DFT results

Q: What does DFT-r2SCAN give for lutetium scandate (R3c)?
A: The shear elastic modulus is 82 GPa and the tensile modulus is 212 GPa.

Q: What does DFT-r2SCAN give for TaPt₂Be (P4/mmm)?
A: The shear elastic modulus is 121 GPa and the tensile modulus is 312 GPa.